DFT results

the reaction Ru(dmbd)(CO)3(g) + 12 H2O(g) → Ru(s) + 6 CO2(g) + 3 CO(g) + 17 H2(g), dmbd: 2,3-dimethylbutadiene by RPBE//rev-vdW-DF2 (remark: this method missed its lab check, putting depositions too far uphill) => electronic reaction energy 8.07 eV, reaction free energy with each gas at 1 bar (200 °C) -2.18 eV, reaction free energy with each gas at 1 bar (300 °C) -3.65 eV, reaction free energy with each gas at 1 bar (400 °C) -5.17 eV